Compound  Case  Theory  Remark  Result
amorphous gallium-zinc oxide (1:5 Ga:Zn)  Zn atom (bonded to 4 O; to 5 O without the defect; 3.85 Å from the defect) at interstitial H (charge +1; as a hydroxyl; nearest metals Zn at 2.4 Å, Zn at 2.5 Å, Zn at 2.5 Å, Zn at 2.6 Å and Zn at 2.8 Å)  HSE06 on r²SCAN geometries  such values missed their lab check; a learned potential made the glass; includes a lasting rearrangement of the glass  ⁶⁷Zn quadrupole coupling C_Q (eQV_zz/h) -15.6 MHz
amorphous gallium-zinc oxide (1:2 Ga:Zn)  Zn atom (bonded to 4 O; 3.53 Å from the defect) at an O vacancy holding one H (charge +1; as H on metal; the missing O was bonded to 1 Ga and 2 Zn; nearest metals Ga at 1.8 Å, Zn at 1.9 Å, Zn at 2.6 Å, Zn at 3.4 Å and Ga at 3.4 Å)  r2SCAN  such values missed their lab check; a learned potential made the glass  ⁶⁷Zn quadrupole coupling C_Q (eQV_zz/h) 17.4 MHz; asymmetry parameter η of the electric field gradient tensor 0.64